Computed values

* diamond cubic Si [Fd-3m], Au on Si's site next to B on Si's site, in its lowest form at each charge: hybrid DFT (HSE06) (remark: the spin is unsure; the pair may not be bound; a charge isn't stable at this strain) change in defect formation energy at -2% biaxial strain in the (001) plane, most favorable orientation, charge state -1, Fermi level at the VBM -332 meV